First-principles data

Compound	Theory	Remark	Result
bond scission of adsorbed CH2CHCCH2O that gives CHCHCCH2O* and H* on ruthenium (10-11)	harmonic transition-state theory on optB88-vdW//rev-vdW-DF2	the same calculation in rev-vdW-DF2 missed its lab check on barriers	log10 k_fwd (s⁻¹) at 200 °C 10.9; log10 k_fwd (s⁻¹) at 300 °C 11.4; log10 k_fwd (s⁻¹) at 400 °C 11.7; log10(k_rev/s⁻¹) at 300 °C, per site at unit coverages 8.4
*Mo(CH3)Cl4 + *H → *MoCl4 + *CH4 on Mo(321)	harmonic transition-state theory on rev-vdW-DF2	this method missed its lab check on barriers; the barrier may be far too high, as the path may not begin at the reactant's lowest pose	log10 of the forward rate constant in s⁻¹ at 200 °C, per site at unit coverages -1.8; log10 of the forward rate constant in s⁻¹ at 300 °C, per site at unit coverages 0.7; log10 of the forward rate constant in s⁻¹ at 400 °C, per site at unit coverages 2.4; log10(k_rev/s⁻¹) at 300 °C, per site at unit coverages -2.5